SiI₄ on a (2×2)-O overlayer at hcp hollows on Ru(0001), θ_O = 1/4 ML, coverage 0.99 per nm², reacted: split into SiI (on O and Ru) and 3 × I (on Ru), 3 I-Si bonds opened by vdW-DF2 (remark: not checked against measurements; other products may be lower) -> ΔE_ads, reactive, from the gas phase (exothermic < 0) -4.02 eV
Si-Ge bond breaking by NH₃(aq) in SiGe modeled as a SiH₂(GeH₃)-GeH₃ cluster, explicit solvation by 3 extra waters, 1 molar etchant, direct channel, not via an adduct by PBE0-D3(BJ)/SMD//B3LYP-D4 (remark: this method missed its lab check; ωB97M-V's barriers for Ge and SiGe are far above those from measured etch rates) -> ΔG‡ at 25 °C (maximum rise in G from the reactants or any prior minimum) 122.3 kJ/mol, log10 of the reaction rate per bond in 1/s from the Eyring equation at 25 °C with 1 M etchant -8.6
the gas-phase ion-pair formation e⁻ + TiMeCl → TiMe⁺ + Cl⁻ + e⁻ by ωB97M-V//ωB97X-D3(BJ) (remark: not checked against measurements) -> Eth (thermochemical, 0 K) 7.65 eV
bare Rh(111), C atom (in CH3; bonded to 3 H, and to 3 Rh of the surface) of the adsorbed product of the step InMe3 → InMe2* + Me*, coverage 1.01 per nm² by PBEsol ΔSCF on r2SCAN+rVV10 geometries (remark: its lab check passed, but had no case like this; the product may have lower forms) -> C 1s core-level binding energy relative to EF (calibrated against one experimental peak) 284.11 eV
gas-phase dissociation ZnH(SiMe3) → ZnH + SiMe3 by CCSD(T)//ωB97X-D3(BJ) (remark: not checked against measurements) -> energy required to break the bond at T = 0 K 3.01 eV
borophosphosilicate glass with three B and two P to 14 Si (modelled as Si28B6P4O75), reaction Si-O + NH3 → Si-NH2 + H-O of one molecule with one Si-O bond, at one 1.65 Å bond picked for a low product, with the attacked Si bonded to 4 O, and the leaving O to 1 P and 1 Si at an angle of 137° to the bond by r2SCAN+rVV10 (remark: not checked against measurements; the glass is a bond-switching model) -> ΔE(free molecule + empty glass → pre-reaction complex) -0.31 eV
Si(100)-(2×1), with one H on each dimer atom, reaction Si-H* + AsH3 → Si-AsH2* + H2, 1.18 nm² cell, gas at 10 Pa by transition-state theory on r2SCAN+rVV10 (remark: this method missed its lab check on sticking probabilities; with estimated vibrations) -> log10 of the forward prefactor in s⁻¹ at 250 °C, with the adsorbed state as the initial state 12.0, decadic logarithm of the rate coefficient in s⁻¹ for reaction out of the adsorbed state at 250 °C -6.7
the gas-phase dissociative ionization e⁻ + borazine → H5B3N3⁺ (SMILES [B]1NBNBN1) + H + 2 e⁻ by r2SCAN-D4//ωB97X-D3(BJ) (remark: not checked against measurements) -> Eth (thermochemical, 0 K) 11.20 eV
Al3Li in Pm-3m, stoichiometric crystal by PBEsol + transition-state theory with r2SCAN vibrations (remark: the same calculation in r2SCAN missed its lab check on diffusion in compounds; a lower path may exist) -> Arrhenius activation energy of the Al net-transport diffusion coefficient (not the tracer one) at 300 °C 1.64 eV, log₁₀(D / cm² s⁻¹) for net Al transport at 100 °C (non-tracer) -23.3, log₁₀(D / cm² s⁻¹) for net Al transport at 300 °C (non-tracer) -15.6, log₁₀(D / cm² s⁻¹) for net Al transport at 400 °C (non-tracer) -13.5
an isolated pair of neutral Be and Ag atoms, lowest electronic state found, relative to the separate atoms by scalar-relativistic r2SCAN (remark: not checked against measurements) -> potential energy of interaction with the atoms 1.5 Å apart 2.185 eV, potential energy of interaction with the atoms 1.6 Å apart 0.752 eV, potential energy of interaction with the atoms 1.8 Å apart -0.811 eV, potential energy of interaction with the atoms 2 Å apart -1.399 eV
beta-N₄Si₃ in P6₃/m, no. 176, Si-site Os, lowest formation energy configuration for each q by DFT-HSE06 (remark: the supercell may bias an open shell's anisotropy; not checked against measurements) -> formation energy change ΔE_form at the VBM for defect charge -1 and a -1.5% hydrostatic change in cell volume 180 meV, formation energy change ΔE_form at the VBM for defect charge -1 and a +1.5% hydrostatic change in cell volume -182 meV, formation enthalpy change of the defect in charge state -1 with -2% equibiaxial strain in the (001) plane, Fermi energy at the valence-band edge 316 meV, formation enthalpy change of the defect in charge state -1 with +2% equibiaxial strain in the (001) plane, Fermi energy at the valence-band edge -391 meV, ΔE_form (-1% strain, uniaxial stress ∥ [100], q = -1, EF at VBM, most stable orientation) -33 meV, ΔE_form (+1% strain, uniaxial stress ∥ [100], q = -1, EF at VBM, most stable orientation) -198 meV
β-Ga2O3 in C2/m, C on O's site next to N on O's site, charge -1, on the O site with 3 Ga at 1.84 to 1.94 Å, atom: C with 1 N at 1.56 Å and 3 Ga at 1.93 to 1.97 Å, part of the defect by r2SCAN ΔSCF (remark: such values missed their lab check; less sure, as charge may have moved towards the hole) -> C 1s core-level binding energy shift relative to interstitial C in charge state +4 -9.44 eV, final-state contribution to the C 1s core-level shift relative to interstitial C in charge state +4 -1.04 eV
the reaction AlHI* → AlH* + I* on Mo(110) by r2SCAN+rVV10//rev-vdW-DF2 (remark: this method puts whole depositions too far uphill; an adsorbate has partly split) -> energy of reaction with all species adsorbed separately -0.39 eV
gaseous TaCl4(OiPr) by PBE0-D3(BJ) -> shortest Ta–Cl bond distance between the central atom and a ligand 2.291 Å, longest center-to-ligand Ta-Cl distance 2.344 Å, Ta-O internuclear separation (center-ligand) 1.809 Å, intrinsic atomic orbital charge on the central Ta 1.44 e, Bader charge of the central Ta atom 2.71 e
isolated V⁰–Cu⁰ atom pair, most stable electronic state found, E = 0 for the dissociated atoms by scalar-relativistic r2SCAN (remark: not checked against measurements; r2SCAN's free V atom has a configuration that isn't the lowest in CCSD(T)) -> potential energy of interaction with the atoms 1.4 Å apart 9.678 eV, potential energy of interaction with the atoms 1.5 Å apart 5.666 eV, potential energy of interaction with the atoms 1.6 Å apart 3.104 eV, potential energy of interaction with the atoms 1.8 Å apart 0.060 eV, potential energy of interaction with the atoms 2 Å apart -1.301 eV
AlN in P6₃mc, no. 186, struck Al lattice atom, hexagonal wurtzite lattice, struck atom bound to 4 nitrogen atoms, cell of 192 atoms at 0 K, knocked towards one of them at roughly 3° to the bond line, 3° from heading straight for a bonded atom and 108° from the hexagonal axis, initial line of flight missing the nitrogen atom 1.9 Å ahead by 0.1 Å by r2SCAN molecular dynamics -> peak kinetic energy of the most energetic secondary recoil for a primary recoil of 11.9 eV 6.3 eV, peak kinetic energy of the most energetic secondary recoil for a primary recoil of 14.3 eV 7.8 eV, peak kinetic energy of the most energetic secondary recoil for a primary recoil of 17.2 eV 9.9 eV, peak kinetic energy of the most energetic secondary recoil for a primary recoil of 18.8 eV 11.0 eV, peak kinetic energy of the most energetic secondary recoil for a primary recoil of 20.6 eV 12.3 eV
the gas-phase dissociative electron attachment e⁻ + SnCl3(OH) → SnCl2(OH) + Cl⁻ by CCSD(T)//ωB97X-D3(BJ) (remark: not checked against measurements) -> Eth (thermochemical, 0 K) 0.12 eV
bare Al(110) following sulfur adsorption, 17.8 × 10¹⁴ cm⁻² S added, reaction H2S(g) → S(surface) + H2(g), lateral cell area of 0.90 nm² by RPBE//r2SCAN+rVV10 (remark: r2SCAN+rVV10 missed its lab check; a rebuilt layer, which a real surface needn't reach) -> ΔEr averaged over coverage from 0 to this value -1.30 eV
the gas-phase dissociation ICl → I + Cl by PBE0-D3(BJ)//ωB97X-D3(BJ) (remark: not checked against measurements) -> energy required to break the bond at T = 0 K 2.12 eV
amorphous SiO₂ surface with an OH density of 4.1 nm⁻², reaction O-H* + Ti(NMe2)4 → O-Ti(NMe2)3* + HNMe2 (Ti(NMe2)4 = tetrakis(dimethylamido)titanium) at a full inhibitor layer of bis(dimethylamino)dimethylsilane (bound by SiMe2(NMe2)2 + H* → SiC4H12N* + C2H7N; 2.1 per nm²), less one molecule per cell,, lateral cell area: 1.45 nm² by HSE06-D3(BJ)//r2SCAN+rVV10 (remark: not checked against measurements; one patch of a glass that a learned potential made; the reference layer relaxed to a lower form; the slab has a lower form) -> transition-state energy referenced to the reactants at infinite separation -0.71 eV, ΔE‡ (from the adsorbed state) 0.11 eV, ΔETS = ETS(with inhibitor) − ETS(without inhibitor), best site on each surface 0.63 eV, ΔEr for forming the adsorbed products from the non-interacting reactants -1.50 eV, energy of the separated products relative to the separated reactants -1.36 eV
the aqueous cleavage of the Si-N bond of SiH(OH)2-NHSiH3 (a cluster model of silicon nitride) by acid hydrolysis with H3O⁺, 3 further explicit waters, etchant at 1 mol/L, associative path by LC-ωPBE-D3(BJ)/SMD//B3LYP-D4 (remark: this method missed its lab check) -> ΔGRC relative to isolated reactants (T = 25 °C) 30.4 kJ/mol, Gibbs free energy change for forming the intermediate adduct from the separated reactants at 25 °C 21.9 kJ/mol, ΔG‡ of the second TS (Si–N scission with H transfer, 25 °C) measured from the separated reactants 29.4 kJ/mol, Gibbs free energy change from the separated reactants to the product complex at 25 °C -29.1 kJ/mol
the reaction Mo(NH3)F4* → Mo(NH2)(HF)F3* on Mo/N-terminated β-Mo2N(001) by optB88-vdW//rev-vdW-DF2 (remark: this method puts whole depositions too far uphill) -> energy of reaction with all species adsorbed separately 0.84 eV
GaN, Ga-site Mo by r2SCAN with HSE06 band edges (remark: a further charge may be stable) -> maximum stable charge state 3 e, lowest stable charge state q 0.00 e
isolated Cs⁰–Ta⁰ atom pair, most stable electronic state found, E = 0 for the dissociated atoms by scalar-relativistic ωB97M-V (remark: not checked against measurements; lacks spin-orbit coupling, which matters here) -> potential energy of interaction with the atoms 2 Å apart 6.137 eV, potential energy of interaction with the atoms 2.2 Å apart 2.658 eV, potential energy of interaction with the atoms 2.4 Å apart 1.010 eV, potential energy of interaction with the atoms 2.6 Å apart 0.109 eV, potential energy of interaction with the atoms 2.8 Å apart -0.372 eV
ScIrGe in Pnma, r2SCAN structure, axes b < a < c by PBEsol + Boltzmann transport with a constant relaxation time (remark: the same calculation in r2SCAN missed its lab check on Hall coefficients for a constant mean free path; the mean Hall coefficient's sign depends on the scattering that is assumed) -> ordinary RH at 295 K (H ∥ a, low-field limit, negative if electron-like) 15.3 ×10⁻¹⁰ m³/C, ordinary low-field Hall coefficient RH for B ∥ b at 295 K (negative for electrons) 6.00 ×10⁻¹⁰ m³/C, RH (ordinary, B → 0, B ∥ c, T = 295 K, negative if electron-like) -6.98 ×10⁻¹⁰ m³/C, ordinary Hall effect (OHE) coefficient averaged over orientations at 295 K (weak field, negative for electrons) 4.76 ×10⁻¹⁰ m³/C
low-density amorphous structure of InGaZnO₄ at 4.75 grams per cubic centimetre, Zn atom (bonded to 4 O; 3.96 Å from the defect) at interstitial H (charge -1; as a hydroxyl; nearest metals Zn at 2.4 Å, In at 2.6 Å, In at 2.6 Å, In at 2.9 Å and Zn at 3.2 Å) by LAK on r2SCAN geometries (remark: such values missed their lab check; a learned potential made the glass; it may ionize in a larger cell; metals trap two of the electrons, and in HSE06 such forms are almost never as stable as charge +1) -> ⁶⁷Zn quadrupole coupling constant (C_Q) 18.3 MHz
1T-PdTe₂, relaxed using the r2SCAN functional by LAK (remark: without dispersion, so weakly bound layers or chains may lie too far apart) -> specific Sharvin conductance, (0001) plane 0.531 ×10¹⁵ S/m², specific Sharvin conductance, (101̄0) plane 0.551 ×10¹⁵ S/m², specific Sharvin conductance, (112̄0) plane 0.556 ×10¹⁵ S/m², specific Sharvin conductance, (101̄1) plane 0.539 ×10¹⁵ S/m²
adsorbate-free Pt(111), one impact of a neutral 6.8 eV Xe atom, target at 0 K, bombarded at 30° to the normal, line of incidence 1.00 and 1.90 Å from two Pt atoms in the top surface plane, depth zero at the highest host atom, negative on the vacuum side by r2SCAN molecular dynamics (remark: one trajectory, not a mean) -> instantaneous penetration depth of the projectile at 1.3 fs -4.41 Å, instantaneous penetration depth of the projectile at 24 fs -3.78 Å, instantaneous penetration depth of the projectile at 44.4 fs -3.21 Å, instantaneous penetration depth of the projectile at 64.9 fs -2.65 Å, instantaneous penetration depth of the projectile at 86.4 fs -2.10 Å, instantaneous penetration depth of the projectile at 107.2 fs -1.73 Å
interface model of monoclinic HfO₂(001) on a-SiO₂, O atom (bonded to 2 Hf at 2.05 to 2.09 Å and 1 La at 2.25 Å; bonded to the added La; 2.0 Å into the monoclinic HfO2 from the interface) at an O vacancy with 2 La in place of 2 Hf beside it (charge 0; 0.9 Å into the monoclinic HfO2 from the interface) in a stack by r2SCAN ΔSCF on HSE06 geometries (remark: atoms' shifts narrowly missed their lab check; one small model of the interface; includes a wider rearrangement of the stack) -> O 1s core-level shift relative to the same atom in the defect-free structure -0.06 eV
substitutional H on an O site in amorphous gallium zinc oxide (Ga/Zn = 1/2), one H–Ga bond (1.61 Å) and one H–Zn bond (1.91 Å), first O neighbour of H at 2.62 Å, defect in the +1 charge state by DFT-r2SCAN (remark: a learned potential made the glass; this method's wavenumbers just missed their lab check) -> highest harmonic wavenumber of H 1713 cm-1, net Bader charge of H -0.41 e
ZrO₂ + 12.5 at.% Al + 12.5 at.% Ta (cation basis), orthorhombic Pbca, antipolar, fully relaxed, single Zr₂₄Al₄Ta₄O₆₄ SQS by HSE06 on r2SCAN+rVV10 geometries (remark: not checked against measurements) -> computed band gap (counting any defect levels) 4.95 eV
SiO2 on Si(001) under 1.5% biaxial compression, Si dangling bond (backed by three Si, a centre of the Pb family) near the interface, 0.9 Å into the Si from interface 1 by DFT-r2SCAN (remark: one site in one model; the same calculation in HSE06 failed its lab check) -> Et − Ev (0/-1), Si 0.46 eV